Calculated properties

VCr2AlB4 (Pmmm), neutral N interstitial, 32-atom cell by DFT-r2SCAN → N(E) within ~0.4 eV of E_F 0.332 states/eV per atom
BaCuMnSe3 (barium copper manganese selenide) (Cmcm), neutral manganese self-interstitial, supercell of 36 atoms by DFT-r2SCAN → N(E) within ~0.4 eV of E_F 0.366 states/eV per atom, spin polarisation near the Fermi level 83.19 %, cell spin magnetic moment 31 Bohr magnetons, maximum local spin moment 4.329 Bohr magnetons
Mg6InGa5 intermetallic (C2/m), neutral gallium self-interstitial, 24-atom host supercell, chemical potentials taken from the elemental phases by DFT-HSE06 (remark: doubtful: it includes the strain energy of another functional's geometry) → energy of formation 1.14 eV
h-TiAl2, ruthenium-on-aluminum substitution (site 1 of 3), with 6.25% ruthenium by DFT-PBEsol → N(E) within ~0.4 eV of E_F 0.574 states/eV per atom
BaCoSi (P4/nmm), (100) surface, 9.7 Å film by DFT-r2SCAN → net magnetization 0.10 μ_B/atom
Y8SiAs4S3 (R-3m), germanium-on-arsenic substitution (site 1 of 2), 1 out of 8 by DFT-r2SCAN → length of lattice vector a 8.115 Å, unit-cell parameter c 19.82 Å, ⟨d_NN⟩ (dopant site, 6-fold coordination) 2.869 Å, relative change in mean atomic volume 0.222 %
ordered CdS0.75Te0.25 (0 1 0) (Cm), 10.6 Å thin film by DFT (LDA) → EA 4.57 eV
Sr2Au4Zn3Ga intermetallic (C222), cobalt-on-zinc substitution (4-fold site), 1 out of 9 by DFT-PBEsol → N(E) within ~0.4 eV of E_F 0.507 states/eV per atom, spin polarisation near the Fermi level -14.37 %, cell spin magnetic moment 1.256 Bohr magnetons, maximum local spin moment 1.553 Bohr magnetons
B3 aluminium phosphide, tungsten-on-aluminum substitution, 1 out of 27 by HSE06+SOC → maximum on-site orbital magnetic moment (absolute value) 0.123 Bohr magnetons
ordered W0.5Mo0.5O2 (C2/m), antimony-on-molybdenum substitution, 1 out of 6 by r2SCAN+SOC (remark: doubtful: it includes the strain energy of another functional's geometry) → substitution energy E_sub 4.35 eV
Zr3NO (R-3), (0001) surface, 20.8 Å film by DFT-r2SCAN → N(E) within ~0.2 eV of E_F 0.502 states/eV per atom
Ba2LaAg6 intermetallic (P6/mmm), (10-10) facet, 21.6 Å thin film by AM05 (remark: doubtful: it includes the strain energy of another functional's geometry) → specific surface energy 0.80 J/m2